Simulation summary

Q: What does r2SCAN molecular dynamics give for the recoil ejection of HfCl from the surface of amorphous HfO2 loaded with 0.8 nm⁻² HCl, starting from the bare surface (25.37 eV center-of-mass recoil of HfCl along the outward normal, with its Hf atom 2.21 Å below the highest atom and 5 Hf-O bonds to the substrate, cell area 1.19 nm², T = 0 K, one trajectory) (remark: may be off, as the trajectory didn't conserve energy well; a learned potential made the glass)?
A: The emission angle θ with respect to the surface normal as the HfClO2 comes clear is 49 degrees, the E_∥ of HfClO2 as it clears the surface is 1.28 eV, the internal kinetic energy E_kin,int of HfClO2 on clearing the surface is 0.84 eV, the slab kinetic energy as HfClO2 clears the surface is 4.81 eV and the max atomic displacement (slab atoms, at the time of HfClO2 escape) is 2.36 Å.

Task: estimate the r2SCAN molecular dynamics result for the recoil ejection of SiI from the surface of Si(111) with an on-top H monolayer (one per top Si) in which I replaces H at an areal density of 5.2 nm⁻² (single trajectory, recoil energy 29.17 eV, whole SiI group kicked along the outward surface normal, 3 Si–Si bonds to the surface, group's Si atom 2.45 Å below the topmost atom, 1.15 nm² cell, 0 K).
Answer: polar angle of the outgoing velocity as the Si comes free 1 degrees, lateral kinetic energy of the Si atom as it clears the surface 0.00 eV, kinetic energy of the substrate when Si clears the surface 1.23 eV and maximum slab-atom displacement d_max as the Si clears the surface 0.29 Å